DFT results

Calculations on SiTeO4 [#65] with MACE-MPA-0+D3(BJ) (machine-learned potential) yield a shear modulus (Hill average) of 75.87 GPa, a Young's modulus (Hill average) of 204.7 GPa, a Poisson's ratio (Hill average) of 0.349, a longitudinal speed of sound in a polycrystal of 7.690 km/s, a transverse speed of sound in a polycrystal of 3.703 km/s and an elastic Debye temperature of 557.4 K.